ZnMg3NaPAs2 (space group Pmm2); LAK (remark: doubtful: it includes the strain energy of another functional's geometry); energy of formation -0.55 eV/atom
Cu2ZrSe3 (space group C2/m); DFT (PBEsol); bulk modulus 54 GPa